Within WC, a neutral V_N center (site 2 of 5) in In₅GaN₅Sb in #156 (36-atom cell, chemical potentials of the pure elements) (remark: doubtful: it includes the strain energy of another functional's geometry) is found to have a defect formation enthalpy ΔHf of 1.69 eV. A neutral Se_S center (site 3 of 4) in CdZn₅S₄Se₂ in #6 (24-atom cell, chemical potentials of the pure elements) was studied in DFT (LDA) (remark: doubtful: it includes the strain energy of another functional's geometry), where its defect formation enthalpy ΔHf equals 0.42 eV. Within DFT-r2SCAN, a neutral Si_Rh center (12-fold site) in Ce₄Rh₁₂Si in #229 (34-atom cell, chemical potentials of the pure elements) is found to have a defect formation enthalpy ΔHf of -0.99 eV. Within DFT-HSE06, a neutral Oᵢ center in discandium trisulfide in #15 (30-atom cell, Sc-rich growth conditions) (remark: doubtful: it includes the strain energy of another functional's geometry) is found to have a defect formation enthalpy ΔHf of -0.82 eV.